Simulation summary

2H-MoS2 (P63/mmc), Re on Mo's site, 2H polytype, at the measured lattice, charge +1 | r²SCAN | avg. Bader charge (6 S sites, 2.4 Å from defect center) -0.55 e | avg. Bader charge (6 Mo sites, 3.2 Å from defect center) 1.27 e | avg. Bader charge (3 S sites, 4.0 Å from defect center) -0.61 e